{"formula": "F on O's site in amorphous In-Ga-Zn oxide (In:Ga:Zn = 3:1:1)", "case": "at an O site originally bonded to In at 2.12 Å, In at 2.24 Å, In at 2.34 Å, In at 2.37 Å", "xc": "r²SCAN", "remark": "a learned potential made the glass; not checked against measurements; one site in one model; the ion has left its site, so it's more like an interstitial near a neutral vacancy; in a larger cell the conduction band may take its electrons; a lower form of another sort isn't counted", "Ec − ε(+/-) [eV]": -1.13}